We ran AM05 on $\mathrm{Cl_{F}}$ in calcium titanium fluoride (CaTiF$_6$) (Fm$\bar{3}$m) (site fraction 1/24) (remark: doubtful: it includes the strain energy of another functional's geometry) and found that its substitution energy is 2.5 eV.
When the (100) facet of gold thallium sulfide (AuTlS$_2$) (P4/mbm) (film 3.7 angstroms in thickness) is calculated with HISS+SOC, the ionization potential is 5.9 eV.
We ran GGA-PBEsol on Ta5Co (P2/m) (remark: doubtful: it relaxed to a cell whose proportions differ from the given one's by over 8%) and found that its net magnetic moment is 0.1 μB per atom.
We ran r2SCAN+D3(BJ) on neutral $\mathrm{F_{i}}$ in Bi$_2$InSb$_3$Te$_9$ (P3m1) (45-atom cell, μ$_i$ = μ$_i$(pure element)) and found that its formation energy is -2.4 eV.